Calculated properties

| Formula | Space group | Functional | Bulk modulus K [GPa] |
|---|---|---|---|
| Te4 Th1 | P4/mcc | r2SCAN+rVV10 | 24 |
| Ge2 Li2 Pr1 | I4/mmm | DFT (r2SCAN) | 52 |
| LiEuN | P42/mmc | DFT (r2SCAN) | 69 |
| Ca2 Mg4 N4 O5 Sr5 | R3m | DFT (r2SCAN) | 102 |